DFT results

NiAgSi4 [P4/mmm], -1% biaxial strain in the (001) plane
functional: DFT-PBE
theoretical bandgap: 0.00 eV

La2NiZnSb4 [P-4m2, #115], under biaxial strain of -2.4% in the (110) plane, other dimensions fixed
functional: DFT-PBEsol
theoretical bandgap: 0.00 eV

ScIn2AlN4 [Pmm2, #25]
functional: PBE0
theoretical bandgap: 2.60 eV

ZrSe2 [P2_1/c, #14]
functional: HSE06@PBE
theoretical bandgap: 1.14 eV
observed: ZrSe2 (P-3m1): optical gap 1.2 eV (nominal composition, actually Se-deficient, optical measurements)